Within ωB97M-V/C-PCM//B3LYP-D4 with no outer waters, the aqueous equilibrium [WO3(OH)]⁻ + C2H4O2 + H2O ⇌ [WO2(C2H3O2)(OH)2(H2O)]⁻ (ligand, in any protonation state: acetate) (remark: not checked against measurements, and ωB97M-V/SMD's mean absolute error on binding constants is 8.1 log units) is found to have a log K at 25 °C of 2.2. Within rev-vdW-DF2//r2SCAN+rVV10, the etch step (*O)SiCl3 + HCl(g) + H2O(g) → *OH + H2O(g) + SiCl4(g) (HCl breaking the last Si-O back bond, with H2O as the proton's relay; once the site has reacted with 2 HCl) on amorphous SiO2 with 4.1 OH per nm² (at the Si that starts bonded to O at 1.61, Cl at 2.01, Cl at 2.03 and Cl at 2.04 Å, whose 1.61 Å bond breaks, 1.45 nm² cell) (remark: not checked against measurements; a proton is already shared or passed in the adsorbed state; one patch of a glass that a learned potential made; one site of one small amorphous model; the surface is metastable, as it has a lower form) is found to have an energy of co-adsorption of both molecules prior to reaction (exothermic negative) of -1.10 eV. Within DFT-r2SCAN, an O atom (bonded to 2 In and 2 Zn; 3.67 Å from the defect) (the higher in coupling of 2 such) at interstitial H (charge +1; as a hydroxyl; nearest metals Zn at 2.5 Å, Zn at 2.5 Å, In at 2.8 Å, In at 2.8 Å and Ga at 2.9 Å) in low-density amorphous structure of InGaZnO4 at 5.24 grams per cubic centimetre (remark: such values missed their lab check; a learned potential made the glass; includes a lasting rearrangement of the glass) is found to have a ¹⁷O quadrupole coupling C_Q (eQV_zz/h) of 2.70 MHz and a quadrupolar asymmetry of 0.51. The reaction N-H* + WCl5 → N-WCl4* + HCl (first ligand exchange) on β-Si3N4 (0001) surface with NH2 and NH densities of 6.0 and 6.0 nm⁻², respectively (1.50 nm² slab cell) was studied in rev-vdW-DF2//r2SCAN+rVV10 (remark: not checked against measurements; includes a rearrangement after desorption; other bonds change too), where its desorption energy of the gaseous product equals -0.68 eV. Within r2SCAN ΔSCF on HSE06 geometries, an O atom (bonded to 3 Al at 1.76 to 1.92 Å; 2.5 Å from the defect's centre; 3.7 Å into the amorphous Al2O3 from the interface) at interstitial H (charge -1; 5.4 Å into the amorphous Al2O3 from the interface) in a stack of bilayer of a-Al2O3 on top of a-SiO2 (remark: atoms' shifts narrowly missed their lab check; one small model of the interface; includes a wider rearrangement of the stack; atoms move off their sites) is found to have a ΔBE (O 1s, same atom, with defect minus without) of -1.39 eV. the gas-phase reaction WCl5(NMe3) → WCl5 + NMe3 was studied in PBE0-D3(BJ) (remark: this method missed its lab check; spin-orbit coupling is treated only roughly), where its bond dissociation enthalpy at 298 K equals 93.9 kJ/mol and its reaction entropy at 298 K and 1 bar equals 171 J/(mol K). Within B3LYP-D4/C-PCM, the second intermediate in the aqueous cleavage of the Si-N bond of Si(NH2)3-N(CH3)SiH3 (a cluster model of SiCN) by H3PO4 (3 further explicit waters, etchant at 1 mol/L, associative path; at this point: adduct) is found to have an internuclear distance of the scissile Si–N bond to the leaving group of 1.973 Å, a Si–O distance to the incoming group of 1.643 Å and an entering group–reaction centre–leaving group bond angle of 85 deg. one Re atom on free-standing monolayer h-BN with a four-atom hole (one N and its three neighbours) whose 6 rim atoms are replaced by O was studied in HSE06+rVV10 on r2SCAN+rVV10 geometries (remark: the same calculation in r2SCAN+rVV10 missed its lab check; a second code binds it more weakly), where its adsorption energy at the most stable site, relative to the isolated atom (positive = bound) equals 0.29 eV and its penetration transition-state energy vs. free atom equals 1.29 eV.